{"formula": "HfSi on Si(001), with segregated Er", "xc": "r2SCAN", "interfacial energy [J/m2]": 1.26}